Task: estimate the PW91 result for orthorhombic GaInN₄Sc₂ in Pmm2, orthorhombic (remark: doubtful: it includes the strain energy of another functional's geometry).
Answer: mixing energy relative to ScInN₂ and ScGaN₂ in the Pmmn structure 30.93 meV/atom